Si(111), with one OH on each top Si atom, etch step (*Si)3Si(OH) + HF(g) + HF(g) → (*Si)3SiF + HF(g) + H2O(g) (HF replacing OH, with a second HF as the proton's relay), 1.15 nm² cell
functional: transition-state theory on HSE06-D3(BJ)//r²SCAN+rVV10 with a ωB97M-V cluster correction
remark: r2SCAN+rVV10 missed its lab check on barriers; a higher saddle may lie on the way; the products lie above the transition state
log10 of the rate constant of crossing the barrier in s⁻¹ (from the adsorbed state, 25 °C): -6.1
log10 of the rate constant of crossing the barrier in s⁻¹ (from the adsorbed state, 250 °C): 2.0
log10 of the rate constant of crossing the barrier in s⁻¹ (from the adsorbed state, 600 °C): 6.3

aminated monoclinic HfO2(001) (bridging NH2: 3.8 nm⁻², bridging OH: 3.8 nm⁻²), F atom (bonded to Si; accepting an H bond from N) of intact adsorbed SiF4, at a coverage of 0.95/nm²
functional: r²SCAN ΔSCF on r²SCAN+rVV10 geometries
remark: not checked against measurements; the surface is metastable, as it has a lower form
core-level F 1s binding-energy shift (relative to F bonded to Si in gaseous SiF4): -3.74 eV
initial-state part of the F 1s shift (relative to F bonded to Si in gaseous SiF4): -2.21 eV
final-state (screening) part of the F 1s shift (relative to F bonded to Si in gaseous SiF4): -1.53 eV

H2O(a) → OH(a) + H(a) on the Ir(211) surface with a preadsorbed fluorine density of 14.6 atoms/nm², lateral cell area: 1.09 nm²
functional: harmonic transition-state theory on r²SCAN+rVV10//rev-vdW-DF2
remark: the same calculation in rev-vdW-DF2 missed its lab check on clean surfaces' barriers; the layer has a lower arrangement that the search missed; the barrier may be too high, as the path starts above the reactants' lowest state; the layer rearranges into a higher form than its reference, and a lower one may exist
log10 of the forward rate constant in s⁻¹ (200 °C): -8.6
log10 of the forward rate constant in s⁻¹ (300 °C): -4.8
log10 of the forward rate constant in s⁻¹ (400 °C): -2.1
log10 of the reaction probability per collision from the gas (300 °C, if the layer doesn't block it): -7.0

single gold atom on the (111) face of rhodium
functional: transition-state theory on RPBE with PBEsol's prefactor
remark: the same calculation in r2SCAN+rVV10 missed its lab check on barriers; only a scale, as the barrier is under 3 kT
rate per path of hopping in the easiest direction (250 °C): 1e+11 s⁻¹
rate per path of hopping in the easiest direction (400 °C): 1.8e+11 s⁻¹

the reaction ScCp3* → ScCp2* + (Cp)* on Al/Sc-terminated Al3Sc(111) precovered with 2.5 CH3CH(CH2)CH3 per nm², 2.03 nm² cell
functional: RPBE//rev-vdW-DF2
remark: the barrier may be too high, as the path starts above the reactants' lowest state; any barrier to entering the layer is left out; only an estimate, as no saddle converged
energy of the transition state relative to the gas-phase reactant: 1.60 eV

loss of one Cl atom from adsorbed Si2Cl6 to the surface, forming SiCl2SiCl3* and Cl*, on Si-terminated Mo5Si3(110)
functional: r²SCAN+rVV10//rev-vdW-DF2
remark: not checked against measurements
reaction energy (each species adsorbed separately): -2.05 eV

amorphous SiO2 with 1.4 free OH per nm², etch step (*O)Si(OH)3 + H2O(g) + H2O(g) → *OH + H2O(g) + Si(OH)4(g) (H2O breaking the last Si-O back bond, with a second H2O as the proton's relay; once the site has reacted with 2 H2O), at the Si that starts bonded to O at 1.62, O at 1.62, O at 1.63 and O at 1.64 Å, whose 1.64 Å bond breaks, 1.45 nm² cell
functional: r²SCAN+rVV10
remark: one patch of a glass that a learned potential made; one site of one small amorphous model; the surface is metastable, as it has a lower form
highest occupied level of the slab (before the step, relative to vacuum): -7.96 eV
lowest unoccupied level of the slab (before the step, relative to vacuum): -2.33 eV
change in the cell's outward dipole (at the transition state, from the surface before the step): 0.57 e Å

Cu substituting for Co at the Σ9 (221)[1-10] symmetric tilt grain boundary in fluorite CoSi2, solute on the Co site 0.6 Å away from the interface plane, boundary area of 1.27 nm² per solute atom
functional: r2SCAN
remark: not checked against measurements
segregation energy from a substitutional site in bulk CoSi2 (negative if bound): -0.05 eV